Simulation summary

DFT (r2SCAN) predicts that the Σ83 (735)[11-2] symmetric tilt grain boundary in CsCl-type RhAl has a min. Al-Al interatomic distance, d_min of 2.50 Å, a minimum Al–Rh separation of 2.34 Å and a min. Rh-Rh interatomic distance, d_min of 2.69 Å.
DFT (r2SCAN) predicts that the Σ9 (552)/(-1-12)[1-10] asymmetric tilt grain boundary in CsCl-type IrAl has a min. Al-Al interatomic distance, d_min of 2.63 Å, a minimum Al–Ir separation of 2.32 Å and a min. Ir-Ir interatomic distance, d_min of 2.76 Å.
DFT (r2SCAN) gives the Σ25 (710)[001] symmetric tilt grain boundary in fcc Al a min. Al-Al interatomic distance, d_min of 2.49 Å.